First-principles data

We ran r²SCAN+D3(BJ) on GePdSe4 (P2/m) (remark: without LO-TO splitting) and found that its highest-frequency Γ mode without LO–TO splitting is 265 cm⁻¹.
We ran GGA-PBEsol on ordered Cd0.2Zn0.8S (R3m) (on the lattice of CdZn4Se5) (remark: without LO-TO splitting) and found that its highest-frequency Γ mode without LO–TO splitting is 283 cm⁻¹.
We ran GGA-PBEsol on Ga2GeTe (I-42d) (+3% biaxial strain in the (001) plane, other dimensions held) (remark: without LO-TO splitting) and found that its highest-frequency Γ mode without LO–TO splitting is 265 cm⁻¹.
We ran GGA-PBEsol on the vanadium molybdenum nitride V5MoN6 (P-62m) (remark: without LO-TO splitting) and found that its highest-frequency Γ mode without LO–TO splitting is 695 cm⁻¹.
When the titanium aluminum nitride TiAlN2 (I41/amd) is calculated with GGA-PBEsol (remark: without LO-TO splitting), the highest-frequency Γ mode without LO–TO splitting is 654 cm⁻¹.
We ran HSE on FeZn5 intermetallic (R32) (remark: not the ground state; without LO-TO splitting) and found that its highest-frequency Γ mode without LO–TO splitting is 204 cm⁻¹.
When AlPdAu6 intermetallic (I4/mmm) is calculated with r²SCAN (remark: without LO-TO splitting), the highest-frequency Γ mode without LO–TO splitting is 211 cm⁻¹.
When the zirconium tantalum carbide ZrTaC (R3m) (on the lattice of TiTaC) is calculated with SevenNet-l3i5 (machine-learned potential) (remark: without LO-TO splitting), the highest-frequency Γ mode without LO–TO splitting is 670 cm⁻¹.
We ran r²SCAN on the barium thallium oxide Ba2Tl2O5 (Ima2) (remark: without LO-TO splitting) and found that its highest-frequency Γ mode without LO–TO splitting is 576 cm⁻¹.
When the scandium tin oxide Sc6Sn2O (Fm-3m) is calculated with PET-OMAD-S (machine-learned potential) (remark: without LO-TO splitting), the highest-frequency Γ mode without LO–TO splitting is 416 cm⁻¹.
When Ga2Te2BrI (Cm) is calculated with rVV10 (remark: without LO-TO splitting), the highest-frequency Γ mode without LO–TO splitting is 255 cm⁻¹.
We ran r²SCAN on 1T-PtTe2 (+1.5% shear strain between [1-100] and [11-20]) (remark: without LO-TO splitting) and found that its highest-frequency Γ mode without LO–TO splitting is 170 cm⁻¹.
When ZrAuCuAl intermetallic (F-43m) is calculated with GGA-PBEsol (remark: without LO-TO splitting), the highest-frequency Γ mode without LO–TO splitting is 228 cm⁻¹.
We ran GGA-PBEsol on L11 CuPt (R-3m) (at 6 GPa) (remark: without LO-TO splitting) and found that its highest-frequency Γ mode without LO–TO splitting is 260 cm⁻¹.
When the nickel copper germanide NiCuGe (Amm2) is calculated with r²SCAN (remark: without LO-TO splitting), the highest-frequency Γ mode without LO–TO splitting is 340 cm⁻¹.
When ordered Hg0.25Zn0.75Se (P-43m) is calculated with r²SCAN (remark: without LO-TO splitting), the highest-frequency Γ mode without LO–TO splitting is 206 cm⁻¹.
We ran GGA-PBEsol on tetrataenite (FeNi) (+1.5% biaxial strain in the (110) plane) (remark: without LO-TO splitting) and found that its highest-frequency Γ mode without LO–TO splitting is 292 cm⁻¹.
We ran GGA-PBEsol on B2GaInP3Sb (Cm) (on the lattice of InGaB2As3Sb) (remark: without LO-TO splitting) and found that its highest-frequency Γ mode without LO–TO splitting is 613 cm⁻¹.
When RbAg2RhF6 (R-3) is calculated with WC (remark: without LO-TO splitting), the highest-frequency Γ mode without LO–TO splitting is 513 cm⁻¹.
We ran r²SCAN on the calcium zirconium hafnium oxide CaZrHf2O7 (C2) (+2% biaxial strain in the (001) plane, other dimensions held) (remark: without LO-TO splitting) and found that its highest-frequency Γ mode without LO–TO splitting is 813 cm⁻¹.
We ran LDA on Sc3As2S (P-3m1) (+3.6% biaxial strain in the (0001) plane) (remark: without LO-TO splitting) and found that its highest-frequency Γ mode without LO–TO splitting is 292 cm⁻¹.
When ordered CuGaS0.5Te1.5 (C2) (+2% biaxial strain in the (001) plane) is calculated with PET-MAD-S 1.6 (machine-learned potential) (remark: without LO-TO splitting), the highest-frequency Γ mode without LO–TO splitting is 279 cm⁻¹.
When ordered IrIn0.5Ga0.5 (P4/mmm) is calculated with MACE-MPA-0 (machine-learned potential) (remark: without LO-TO splitting), the highest-frequency Γ mode without LO–TO splitting is 204 cm⁻¹.
When the lead tin selenide Pb3SnSe4 (R-3m) is calculated with GGA-PBEsol (remark: without LO-TO splitting), the highest-frequency Γ mode without LO–TO splitting is 155 cm⁻¹.